Simulation summary

DFT-r2SCAN gives Li2RbPSeS3 (Cm) a volume of 23 Å³/atom. PET-OMat-S (machine-learned potential) predicts that GaIrZr4 (#97) has a volume of 20 Å³/atom. DFT (LDA) gives PbCdF6 (#148) a volume of 14 Å³/atom. LC-ωPBE predicts that Tl2SCl6 (#225) has a volume of 27 Å³/atom.